## Si0.5Ge0.5(100)-(2×1) slab with one H adsorbed on each atom of the surface dimers, Ge2H6 adsorbed, 1.22 nm² periodic slab model
transition-state theory on ωB97M-V//r2SCAN+rVV10 results
remark: not checked against measurements; one random arrangement of the alloy
log10 k_des (k_des in s⁻¹) for desorption of the intact molecule at 150 °C: 11.0
log10 k_des (k_des in s⁻¹) for desorption of the intact molecule at 250 °C: 11.9
log10 k_des (k_des in s⁻¹) for desorption of the intact molecule at 350 °C: 12.5
log10 k_des (k_des in s⁻¹) for desorption of the intact molecule at 450 °C: 13.0

## underdense amorphous InGaZnO4 of density 5.24 g/cm³, O atom (bonded to 2 In and 1 Zn; to 2 In and 2 Zn without the defect; 3.67 Å from the defect) at an O vacancy (charge 0; the missing O was bonded to 2 In and 1 Zn; nearest metals In at 1.8 Å, Zn at 2.1 Å, In at 2.5 Å, Ga at 3.1 Å and Ga at 3.6 Å)
r²SCAN results
remark: not checked against measurements; a learned potential made the glass; with the core hole its sign may differ
ΔE_B(O 1s, initial state) with respect to the pristine-film O average: 0.15 eV
defect-induced initial-state shift in the O 1s binding energy of the same atom: -0.18 eV

## the gas-phase reaction In(OiPr)3 + NH3 → In(NH2)(OiPr)2 + iPrOH
ωB97M-V//PBE0-D3(BJ) results
remark: not checked against measurements
heat of reaction at 298 K (ΔH, negative if exothermic): 25.3 kJ mol⁻¹
ΔG_rxn at 298 K and 1 bar: 9 kJ mol⁻¹
ΔG_rxn at 500 K and 1 bar: -5 kJ mol⁻¹
ΔG_rxn at 700 K and 1 bar: -20 kJ mol⁻¹

## tetragonal SnNi2Sc2 (No. 127), r2SCAN-relaxed structure
r2SCAN+SOC results
ballistic-limit conductance per cross-sectional area, current crossing the (001) plane: 0.766 ×10¹⁵ S/m²
ballistic-limit conductance per cross-sectional area, current crossing the (100) plane: 0.432 ×10¹⁵ S/m²
ballistic-limit conductance per cross-sectional area, current crossing the (110) plane: 0.413 ×10¹⁵ S/m²
ballistic-limit conductance per cross-sectional area, current crossing the (101) plane: 0.759 ×10¹⁵ S/m²
ballistic-limit conductance per cross-sectional area, current crossing the (111) plane: 0.737 ×10¹⁵ S/m²

## vacant selenium site in free-standing monolayer WSe2 (2H polytype) with both in-plane lattice constants expanded by 4%
r2SCAN+rVV10 results
remark: such values missed their lab check
acceptor ionization energy (-/0): 1.26 eV
acceptor level (-/0) below E_c: -0.14 eV
charge-state transition energy E(0/-1) on the absolute vacuum scale: -4.15 eV

## solid W(C16H20)H2 (C16H20 has SMILES CC(C)(c1ccc[cH-]1)C(C)(C)c1ccc[cH-]1), hypothetical C2/c molecular crystal with 4 formula units in the primitive cell, packing taken from the Mo analog
rev-vdW-DF2 results
average W–C bond length: 2.289 Å
shortest non-bonded C...H distance between molecules: 2.79 Å
smallest intermolecular H–H separation: 2.26 Å
smallest intermolecular C–C separation: 3.45 Å
shortest non-bonded W...C distance between molecules: 4.29 Å

## Si, Ag substitutional (AgSi), q = -1, S = 1, approx. C3v
HSE06 results
remark: the ground state is unsure
total spin population on the Ag atoms: 0.32 electrons
total spin population on the Si atoms: 1.68 electrons

## Al-decorated Σ5(001) twist GB in fcc-Ir, taking the place of iridium atoms, 1.35 solute atoms per square nanometre
LAK + Landauer transport results
remark: the same calculation in r2SCAN missed its lab check on pure metals' clean boundaries; may not be converged
change in specific resistance relative to the clean grain boundary: 0.050 fΩ m²
areal resistance: 0.674 fΩ m²
average probability of electron reflection: 57.3 %
specific Landauer conductance (per unit area): 0.8505 ×10¹⁵ S/m²

## Ge–O bond cleavage in GeCl3-OGeH3 (a cluster model of GeO2) by HF2⁻ in aqueous solution, 3 added explicit waters, c(etchant) = 1 mol/L, along the associative path
ωB97M-V/C-PCM//B3LYP-D4 results
remark: this method missed its lab check; no saddle was found, so a constrained structure stands in for it
activation free energy from the separated reactants to the first transition state (Ge–F bond formation) at 25 °C: 50.0 kJ mol⁻¹

## vacancy on an O site in an W(110)/a-HfO2/W(110) stack enriched by 6.2 O atoms per square nanometre, interface #2, 8.0 Å from the electrode's outermost atomic layer, in amorphous HfO2, CN = 3 (Hf), 8.8×10¹³/cm²
HSE06 results
remark: one site in one model; not checked against measurements
formation energy at the metal gate Fermi level, chemical potential from O2 molecules: 6.89 eV
O scavenging energy, site to electrode interstitial (negative if favorable): 7.47 eV
ΔE for O transfer from this site to the nearest interface (negative = exothermic): 2.89 eV

## O-covered Mo(110) (0.50 ML, threefold sites, 2×1), surface Mo atom (bonded to 2 O and 10 Mo, and to O of the adsorbate; 1.1 Å below the adsorbate-free surface's top heavy atom; Mo-O 2.03 to 2.09 Å, Mo-Mo 2.67 to 3.15 Å, Mo-adsorbate O 2.27 Å) beside intact adsorbed hexafluoroacetylacetone (enol), surface concentration Γ = 0.89 nm⁻²
r2SCAN on r2SCAN+rVV10 geometries results
remark: at best metastable, as a reacted form is lower
ground-state Bader charge of Mo: 0.74 e
net Bader charge of the core-ionized molybdenum atom, core-hole charge included: 0.28 e

## amorphous Ga2O3 (a-Ga2O3), Ga atom (bonded to 6 O at 1.91 to 2.30 Å), pristine, quenched model 3
LAK on r2SCAN geometries results
remark: such values missed their lab check; a learned potential made the glass
nuclear quadrupole coupling constant C_Q of ⁷¹Ga: 20.8 MHz

## hexagonal WC (No. 187), interstitial O diffusion, along the fastest direction [001], p(O2) = 1 bar, assuming a dilute solution and no compound formation
PBEsol + harmonic transition-state theory on rescaled r2SCAN geometries and vibrations results
remark: not checked against measurements; a lower path may have been missed
log10 P (permeability in atoms/m/s, T = 100 °C): -48.3
log10 P (permeability in atoms/m/s, T = 400 °C): -18.7
log10 P (permeability in atoms/m/s, T = 800 °C): -4.9

## adsorbate reaction HI* + O* ⟶ OH* + I* on the (110) surface of tungsten
harmonic transition-state theory on r2SCAN+rVV10//rev-vdW-DF2 results
remark: the same calculation in rev-vdW-DF2 missed its lab check on barriers
base-10 logarithm of the per-site forward rate constant in s⁻¹ at 200 °C and unit coverages: 10.8
base-10 logarithm of the per-site forward rate constant in s⁻¹ at 300 °C and unit coverages: 11.1
base-10 logarithm of the per-site forward rate constant in s⁻¹ at 400 °C and unit coverages: 11.4
log10 of the reverse rate constant in s⁻¹ at 300 °C, per site at unit coverages: 1.5

## surface step CHCHCHCHCCHC* + O* → CCHCHCHCCHC* + OH* on the (10-11) face of ruthenium
harmonic transition-state theory on rev-vdW-DF2 results
remark: this method missed its lab check on barriers
base-10 logarithm of the per-site forward rate constant in s⁻¹ at 200 °C and unit coverages: 0.1
base-10 logarithm of the per-site forward rate constant in s⁻¹ at 300 °C and unit coverages: 2.4
base-10 logarithm of the per-site forward rate constant in s⁻¹ at 400 °C and unit coverages: 4.0
log10 of the reverse rate constant in s⁻¹ at 300 °C, per site at unit coverages: 1.4

## the Σ43 (335)[1-10] symmetric tilt grain boundary in bcc Ta
r²SCAN results
remark: not checked against measurements; a lower structure may exist; may depend on the cell's size
work of separation W_sep to relaxed, clean crystal surfaces: 4.94 J m-2